Simulation summary

Formula, Space group, System, Theory, Result
trigonal ZrHf2C2N, P3m1, -, r2SCAN, electronic DOS in a window of about ±0.4 eV centered on the Fermi energy 0.162 states/eV per atom
B2 RuAl, Pm-3m, -, SCAN, electronic DOS in a window of about ±0.4 eV centered on the Fermi energy 0.724 states/eV per atom
SrAgZn2In, C2, "Pd substituting for Ag, 1 in 5", vdW-DF3-opt2, electronic DOS in a window of about ±0.4 eV centered on the Fermi energy 0.509 states/eV per atom
BaSr2Zn, C2/m, "neutral O interstitial, 32-atom cell", r2SCAN, electronic DOS in a window of about ±0.4 eV centered on the Fermi energy 0.904 states/eV per atom
tetragonal Bi4Pd3CaBa2, P-4m2, "neutral Pd-on-Bi antisite (Pd_Bi) (site 2 of 3), supercell of 30 atoms", MGGAC, electronic DOS in a window of about ±0.4 eV centered on the Fermi energy 0.488 states/eV per atom
trigonal ZrVS2Se2, P-3m1, "As at the Se position (As_Se), 25% As-doped", TPSS, electronic DOS in a window of about ±0.4 eV centered on the Fermi energy 0.449 states/eV per atom; degree of spin polarisation around E_F 31.67 %; net μ_spin per cell 1.063 μB; largest on-site spin moment 1.225 μB
C14 Co2Ta, -, -, HSE06, electronic DOS in a window of about ±0.4 eV centered on the Fermi energy 0.436 states/eV per atom; degree of spin polarisation around E_F 8.34 %; largest on-site spin moment 2.211 μB
trigonal PdZr6Te2, P31m, "neutral Pd-on-Zr antisite (Pd_Zr) (12-fold site), supercell of 27 atoms", HSE06, electronic DOS in a window of about ±0.4 eV centered on the Fermi energy 0.524 states/eV per atom
Ta5Te2, -, "Sb substituting for Ta (next to 13 Ta and 1 Te) in a sheet, 1 in 20", r²SCAN+SOC, electronic DOS in a window of about ±0.4 eV centered on the Fermi energy 0.562 states/eV per atom
monoclinic Al5Ga2Ag, C2/m, -, PBEsol, electronic DOS in a window of about ±0.4 eV centered on the Fermi energy 0.352 states/eV per atom
Zn3CdGe2Pb2As8, C2, -, HSE06, electronic DOS in a window of about ±0.4 eV centered on the Fermi energy 0.076 states/eV per atom
monoclinic Ga2In4Sb5P, C2, -, LDA, electronic DOS in a window of about ±0.4 eV centered on the Fermi energy 0.554 states/eV per atom
orthorhombic Pt4MgCa2Ge3, C222, -, vdW-DF2, electronic DOS in a window of about ±0.4 eV centered on the Fermi energy 0.504 states/eV per atom
T′-phase CuLa2O4, -, "Rh at the Cu position (Rh_Cu), substituted fraction x = 1/5", vdW-DF2, electronic DOS in a window of about ±0.4 eV centered on the Fermi energy 0.252 states/eV per atom; degree of spin polarisation around E_F -32.23 %; net μ_spin per cell 1.962 μB; largest on-site spin moment 1.014 μB
monoclinic Sn2AlHf5, C2/c, "neutral Al-site vacancy (V_Al), supercell of 32 atoms", r²SCAN+SOC, electronic DOS in a window of about ±0.4 eV centered on the Fermi energy 0.876 states/eV per atom
trigonal PdCo, P3m1, "Li at the Pd position (Li_Pd) (site 3 of 6), 5.56% Li-doped", PBEsol, electronic DOS in a window of about ±0.4 eV centered on the Fermi energy 1.009 states/eV per atom; degree of spin polarisation around E_F -51.77 %; net μ_spin per cell 36.5 μB; largest on-site spin moment 1.860 μB